- chromium selenide bromide (#59), transition: Curie: r²SCAN+rVV10 fit to orders, mean field Curie temperature T_C in the mean-field approximation (energy-mapping method) 336 K
- CrPS (Pmn21), transition: Curie: r²SCAN+rVV10 fit to orders Curie temperature T_C in the mean-field approximation (energy-mapping method) 453 K, Curie–Weiss temperature Θ_CW from exchange parameters fitted to magnetic orderings 453 K, width of the magnon spectrum from mapping the energies of magnetic orders onto a spin model 156 meV, spin-wave stiffness constant from a fit to the energies of magnetic configurations 119 meV Å²
- chromium sulfide chloride (#109), transition: Curie: r²SCAN+rVV10 fit to orders, mean field Curie temperature T_C in the mean-field approximation (energy-mapping method) 354 K
- AgMnIO6 (P312), transition: Curie: r²SCAN+U fit to orders, mean field Curie temperature T_C in the mean-field approximation (energy-mapping method) 40 K